First-principles data

rev-vdW-DF2 run on reaction Rh(acac)3* + O* → Rh(CH3C(O)CHC(CH2)O)(acac)2* + OH* on Rh(111) precovered with 5.1 O per nm², 1.57 nm² cell, acac: acetylacetonate finished: C-H distance in the transition state (breaking bond) = 1.30 Å, H-O distance in the transition state (forming bond) = 1.30 Å, magnitude of the transition state's imaginary frequency (rigid slab) = 1193 cm-1, net Bader charge on the adsorbate in the transition state = -0.91 e, zero-point correction to the forward barrier = -0.14 eV
HSE06 on r2SCAN geometries run on a-InGaZnO (In:Ga:Zn = 1:4:1), Ga atom (neighbours O at 1.83, 1.83, 1.84 and 1.87 Å; nearest metal Ga at 3.00 Å; 4.42 Å from the defect) at an O vacancy (charge +1; the missing O was bonded to 1 In and 2 Ga; nearest metals In at 1.2 Å, Ga at 2.6 Å, Ga at 3.1 Å, Ga at 3.3 Å and Zn at 3.4 Å) (remark: a learned potential made the glass; this form is never the stable one in HSE06) finished: net s spin on the atom (in its PAW sphere) = 0.001 electrons, net p spin on the atom (in its PAW sphere) = 0.001 electrons, net d spin on the atom (in its PAW sphere) = 0.000 electrons
r2SCAN-D4/SMD//B3LYP-D4 run on B–O bond cleavage in B(OH)₂-OB(OH)₂ (a cluster model of B₂O₃) by F⁻ in aqueous solution, associative attack at 1 molar etchant, with 3 more water molecules included explicitly (remark: this method missed its lab check) finished: Gibbs energy of the reactant complex relative to the separated reactants (25 °C) = 3.0 kJ/mol, Gibbs energy of the first transition state relative to the separated reactants (B-F forms, 25 °C) = 26.2 kJ/mol, Gibbs energy of the intermediate relative to the separated reactants (adduct, 25 °C) = 1.3 kJ/mol, Gibbs energy of the second transition state relative to the separated reactants (B-O breaks, 25 °C) = 59.4 kJ/mol, Gibbs energy of the product complex relative to the separated reactants (25 °C) = 2.2 kJ/mol
ωB97X-D3(BJ) run on gas-phase reaction Hf(CH3O)3Cp + Si(NH2)4 → Hf(CH3O)2(NH2)Cp + Si(NH2)3(OCH3), second reactant: a molecular model of an amino group; surface modeled: silicon nitride finished: reaction entropy at 298 K and 1 bar = 18.8 J/(mol K), zero-point contribution to the reaction enthalpy = -3.0 kJ/mol
r2SCAN+rVV10 run on clean (110) surface of tungsten, tetrakis(dimethylamido)hafnium adsorbed on a full inhibitor layer of acetic acid (bound by AcOH → C2H3O2* + ½ H2; 7.4 per nm²), less one molecule per cell,, simulation cell cross-section 1.48 nm² (remark: not checked against measurements) finished: molecular adsorption energy (negative if bound) = -0.54 eV
RPBE run on NiAl(110)/O-terminated α-quartz SiO₂(0001) coincidence interface with Cu substituted on Al sites, interfacial solute density of one atom per 1.74 nm², 15:8 surface cells in coincidence at 30°, SiO₂ side strained by 2.9% and 0.8% (remark: not checked against measurements; an idealized interface, with no sites tried inside the SiO2; the partner has distorted) finished: segregation energy from a substitutional site in bulk NiAl (negative if bound) (most stable site) = -0.17 eV
optB88-vdW//rev-vdW-DF2 run on reaction Al(C2H5)(Cp)* → Al(Cp)* + C2H5* on Al/Rh-terminated RhAl(110) (remark: the same calculation in rev-vdW-DF2 missed its lab check) finished: activation barrier from the adsorbed reactant = 0.91 eV
r2SCAN+rVV10 run on SnCl4 adsorbed on hydroxylated monoclinic ZrO2(-111), with 4.5 bridging OH per nm², coverage 0.75 per nm², intact (remark: a bond of the surface opens) finished: deformation energy of the surface = 1.72 eV, deformation energy of the adsorbate = 1.96 eV, interaction energy of the deformed adsorbate and surface = -6.43 eV, nonlocal dispersion term of the adsorption energy = -0.58 eV, zero-point energy change on adsorption = 0.03 eV, highest harmonic wavenumber of the adsorbate = 363 cm-1